* Sn8S2Se3Te3 (Pmm2, orthorhombic), -1% isotropic strain within the (010) plane: PBE elastic strain energy 1.281 meV/atom, ⟨σ_∥⟩ (tension positive) -0.684 GPa
* AlBaGeH (P3m1, trigonal), -2.25% strain applied along the [0001] axis: PBEsol elastic strain energy 1.879 meV/atom, uniaxial stress σ (positive in tension) -1.224 GPa
* GaBP2 (P-4m2), -3% biaxial strain in the (001) plane, other dimensions held: PBEsol elastic strain energy 24.85 meV/atom, ⟨σ_∥⟩ (tension positive) -9.125 GPa
* Sc2O3 (R-3c), -2% uniaxial strain along [1-100]: rev-vdW-DF2 elastic strain energy 3.427 meV/atom, uniaxial stress σ (positive in tension) -4.671 GPa
* antifluorite potassium hexachlorostannate, [111] axis strained by +2%, remaining dimensions unchanged: r2SCAN elastic strain energy 0.637 meV/atom, uniaxial stress σ (positive in tension) 0.562 GPa
* pseudobrookite magnesium dititanate, +1% isotropic strain within the (001) plane: rigid-ion Morse (force field) elastic strain energy 2.447 meV/atom, ⟨σ_∥⟩ (tension positive) 3.313 GPa
* ZnHgSSe (R3m, rhombohedral), +2% (0001) biaxial strain, out-of-plane dimension fixed: PET-OMAD-S (machine-learned potential) elastic strain energy 7.334 meV/atom, ⟨σ_∥⟩ (tension positive) 2.389 GPa
* SnPbAg2Se4 (I-4, tetragonal), shear strain of +2.25% between the [110] and [001] directions: PET-OMat-S (machine-learned potential) elastic strain energy -0.385 meV/atom, stress in shear -0.066 GPa
* MnP-type nickel monosilicide, +3% isotropic strain within the (001) plane: PBEsol (remark: doubtful) elastic strain energy 19.72 meV/atom
* A-gadolinium oxide, +2% isotropic strain within the (0001) plane: PET-OMat-S (machine-learned potential) elastic strain energy 8.915 meV/atom, ⟨σ_∥⟩ (tension positive) 4.755 GPa
* AlBN2 (P3m1, trigonal), -1.2% strain applied along the [0001] axis: CHGNet 0.3.0 (machine-learned potential) elastic strain energy 1.406 meV/atom, uniaxial stress σ (positive in tension) -4.747 GPa
* Hg3Zn2SeTe4 (R3m), -1% biaxial strain in the (0001) plane: Stillinger-Weber (force field) elastic strain energy 1.415 meV/atom, ⟨σ_∥⟩ (tension positive) -0.740 GPa